According to DFT (r2SCAN), As1 Cs1 F3 I1 (C2/m) has a Cs 5p PDOS per atom integrated over occupied states of 6.0, an occupied Cs 5p band centre relative to the VBM of -7.40 eV, an As 4s PDOS per atom integrated over occupied states of 1.6, an occupied As 4s band centre relative to the VBM of -8.43 eV, an As 4p PDOS per atom integrated over occupied states of 1.5 and an occupied As 4p band centre relative to the VBM of -5.45 eV.
At the DFT (r2SCAN) level, Ga2 Pd8 Sb1 (C2/m) shows a Sb 5s PDOS per atom integrated over occupied states of 1.5, an occupied Sb 5s band centre relative to EF of -10.33 eV, a Sb 5p PDOS per atom integrated over occupied states of 3.2 and an occupied Sb 5p band centre relative to EF of -4.48 eV.
At the DFT (r2SCAN) level, Al1 La3 Ni1 S7 (P63) shows a S 3p PDOS per atom integrated over occupied states of 4.8 and an occupied S 3p band centre relative to the VBM of -2.14 eV.
According to r2SCAN+rVV10, C8H5ClN4 (P-1) has a Cl 3p PDOS per atom integrated over occupied states of 5.0 and an occupied Cl 3p band centre relative to the VBM of -3.00 eV.
According to DFT (r2SCAN), Ag3 F10 Rb4 (I4/mmm) has a Rb 4p PDOS per atom integrated over occupied states of 6.0, an occupied Rb 4p band centre relative to EF of -9.34 eV, an Ag 4d PDOS per atom integrated over occupied states of 9.4, an occupied Ag 4d band centre relative to EF of -2.90 eV, a F 2p PDOS per atom integrated over occupied states of 5.7 and an occupied F 2p band centre relative to EF of -3.60 eV.
At the r2SCAN+U level, Ac2 Cr1 Mn1 O6 (Cmmm) shows a Mn 3d PDOS per atom integrated over occupied states of 4.9, an occupied Mn 3d band centre relative to EF of -4.54 eV, a Cr 3d PDOS per atom integrated over occupied states of 4.1, an occupied Cr 3d band centre relative to EF of -3.07 eV, an Ac 6d PDOS per atom integrated over occupied states of 1.0 and an occupied Ac 6d band centre relative to EF of -4.41 eV.
According to DFT (r2SCAN), C15 NdIr2 has a Nd 5d PDOS per atom integrated over occupied states of 2.3, an occupied Nd 5d band centre relative to EF of -2.96 eV, an Ir 5d PDOS per atom integrated over occupied states of 7.9 and an occupied Ir 5d band centre relative to EF of -2.80 eV.
According to DFT (r2SCAN), Mn1 Ni2 Te3 (C2/m) has a Te 5p PDOS per atom integrated over occupied states of 4.4 and an occupied Te 5p band centre relative to EF of -3.49 eV.
At the DFT (r2SCAN) level, Ca3Pt2In (Immm) shows a Pt 5d PDOS per atom integrated over occupied states of 9.4, an occupied Pt 5d band centre relative to EF of -2.85 eV, an In 5s PDOS per atom integrated over occupied states of 1.6, an occupied In 5s band centre relative to EF of -5.53 eV, an In 5p PDOS per atom integrated over occupied states of 2.6 and an occupied In 5p band centre relative to EF of -2.42 eV.
According to DFT (r2SCAN), F7 Rb3 Rh1 (Cm) has a Rb 4p PDOS per atom integrated over occupied states of 6.0, an occupied Rb 4p band centre relative to the VBM of -8.60 eV, a Rh 4d PDOS per atom integrated over occupied states of 6.6, an occupied Rh 4d band centre relative to the VBM of -3.29 eV, a F 2p PDOS per atom integrated over occupied states of 5.6 and an occupied F 2p band centre relative to the VBM of -3.18 eV.
At the r2SCAN+rVV10 level, C17H15NS (P21) shows a C 2p PDOS per atom integrated over occupied states of 2.8, an occupied C 2p band centre relative to the VBM of -4.94 eV, a H 1s PDOS per atom integrated over occupied states of 0.7, an occupied H 1s band centre relative to the VBM of -5.64 eV, a N 2p PDOS per atom integrated over occupied states of 3.5 and an occupied N 2p band centre relative to the VBM of -3.69 eV.
According to DFT (r2SCAN), Th2IrAs2 (P63/mmc) has a Th 6d PDOS per atom integrated over occupied states of 2.6, an occupied Th 6d band centre relative to EF of -2.94 eV, a Th 5f PDOS per atom integrated over occupied states of 0.6, an occupied Th 5f band centre relative to EF of -1.99 eV, an Ir 5d PDOS per atom integrated over occupied states of 7.9 and an occupied Ir 5d band centre relative to EF of -2.93 eV.
According to DFT (r2SCAN), S8 Sc6 Ti1 (Fm-3m) has a Sc 3d PDOS per atom integrated over occupied states of 1.9, a Ti 3d PDOS per atom integrated over occupied states of 2.9, an occupied Ti 3d band centre relative to EF of -2.19 eV, a S 3p PDOS per atom integrated over occupied states of 4.8 and an occupied S 3p band centre relative to EF of -5.04 eV.
According to DFT (r2SCAN), B2 Li4 O6 Yb1 (Pnnm) has an O 2p PDOS per atom integrated over occupied states of 5.1 and an occupied O 2p band centre relative to EF of -7.63 eV.
According to DFT (r2SCAN), Sc8Ni2In (C2/m) has an In 5p PDOS per atom integrated over occupied states of 2.8 and an occupied In 5p band centre relative to EF of -2.06 eV.
At the DFT (r2SCAN) level, Al1 Hf4 In1 (C2/m) shows an Al 3p PDOS per atom integrated over occupied states of 2.3 and an occupied Al 3p band centre relative to EF of -2.51 eV.
At the DFT (r2SCAN) level, C1 Cr1 Ga1 V1 (P-3m1) shows a V 3d PDOS per atom integrated over occupied states of 3.9, an occupied V 3d band centre relative to EF of -2.64 eV, a Cr 3d PDOS per atom integrated over occupied states of 5.0, an occupied Cr 3d band centre relative to EF of -2.53 eV, a Ga 4s PDOS per atom integrated over occupied states of 1.1 and an occupied Ga 4s band centre relative to EF of -6.59 eV.
At the DFT (r2SCAN) level, Au1 Ge2 La1 Mg1 (I-4m2) shows a Ge 4s PDOS per atom integrated over occupied states of 1.5, an occupied Ge 4s band centre relative to EF of -9.18 eV, a Ge 4p PDOS per atom integrated over occupied states of 3.3 and an occupied Ge 4p band centre relative to EF of -3.37 eV.
At the r2SCAN+U level, Co1 Fe3 O24 P6 V2 (P1) shows a P 3p PDOS per atom integrated over occupied states of 1.0, an occupied P 3p band centre relative to the VBM of -5.64 eV, an O 2p PDOS per atom integrated over occupied states of 5.1 and an occupied O 2p band centre relative to the VBM of -3.42 eV.
At the r2SCAN+U level, B7 Br1 Mn3 O13 (F-43c) shows a Br 4p PDOS per atom integrated over occupied states of 5.7 and an occupied Br 4p band centre relative to the VBM of -2.32 eV.
At the DFT (r2SCAN) level, Ni1 Pd1 Ta1 Ti1 (P4mm) shows a Ti 3d PDOS per atom integrated over occupied states of 2.8, an occupied Ti 3d band centre relative to EF of -1.80 eV, a Ta 5d PDOS per atom integrated over occupied states of 4.1, an occupied Ta 5d band centre relative to EF of -2.36 eV, a Ni 3d PDOS per atom integrated over occupied states of 8.8 and an occupied Ni 3d band centre relative to EF of -2.03 eV.
At the r2SCAN+rVV10 level, Cl4 Cs1 Cu1 Hg1 (P21/m) shows a Cl 3p PDOS per atom integrated over occupied states of 5.6 and an occupied Cl 3p band centre relative to the VBM of -2.61 eV.
At the DFT (r2SCAN) level, Y4MnOS6 (P63mc) shows an Y 4d PDOS per atom integrated over occupied states of 1.5, an occupied Y 4d band centre relative to the VBM of -3.18 eV, a Mn 3d PDOS per atom integrated over occupied states of 5.3, an occupied Mn 3d band centre relative to the VBM of -2.73 eV, an O 2p PDOS per atom integrated over occupied states of 4.9 and an occupied O 2p band centre relative to the VBM of -4.16 eV.
At the DFT (r2SCAN) level, Cr2S3 (P-3) shows a Cr 3d PDOS per atom integrated over occupied states of 4.7, an occupied Cr 3d band centre relative to the VBM of -2.24 eV, a S 3p PDOS per atom integrated over occupied states of 4.7 and an occupied S 3p band centre relative to the VBM of -3.05 eV.